Computed values

Calculations on YCrF6 (space group Fm-3m) with r2SCAN meta-GGA (remark: without LO-TO splitting) yield a highest optical phonon frequency at Γ of 651 1/cm.

With DFT (PBEsol), we obtain for Bi1 In1 Li2 Te4 (space group P2/m) (remark: without LO-TO splitting) a highest optical phonon frequency at Γ of 235 1/cm.

Calculations on hexagonal BN (under uniaxial strain of +0.5% in the [11-20] direction) with r²SCAN+rVV10 yield a min. optical phonon freq. at Γ (imag. as negative) of 54.02 1/cm, a lattice thermal conductivity at 300 K, averaged over x, y and z of 266.8 W/(m K), a phonon thermal conductivity κ_ph in the plane normal to c at 300 K of 396.2 W/(m K), a c-axis phonon thermal conductivity κ_ph at T = 300 K of 7.868 W/(m K) and a mean κ_lat of the monoisotopic crystal at T = 300 K of 328.5 W/(m K). When unstrained BN (h-BN, P63/mmc) is measured, the thermal conductivity is 602 W/(m K) (in the basal plane, 298 K, trilayer, uncertainty 247). When unstrained BN (hexagonal (α-BN), P63/mmc) is measured, the thermal conductivity is 2.9 W/(m K) (along c). When unstrained BN (α (hexagonal), P63/mmc) is measured, the thermal conductivity is 20 W/(m K) (ceramic).

Calculations on Ag2 Mo3 O16 Se3 (space group C2) with GW (G0W0@r²SCAN) yield a theoretical lowest direct bandgap of 4.224 eV.

Calculations on BeZn4S2Se3 (space group R3m) with DFT (PBEsol) yield a mean atomic volume of 20.1 Å3/atom.

With HSE06 hybrid DFT, we obtain for C1 Ga1 Mn2 (space group P63/mmc) (using the Mo2GaC cell parameters) a magnetization M of 1.61 μB per atom.

With HSE06 hybrid DFT, we obtain for Cu6 Sn1 W1 (space group P4/mmm) a theoretical band gap of 0.00 eV.

With rev-vdW-DF2, we obtain for LaAgSb (space group P-6m2) a mean atomic volume of 26.7 Å3/atom.